Computed values

r²SCAN+U gives Na2CaCoO4 (I-4) a hole eff. mass (ab plane) of 14 m₀ and a hole effective mass along c of 41 m₀. r²SCAN predicts that W2Mo9 (C2/m) has an average interband ε₂ between 800 and 2500 nm of 20.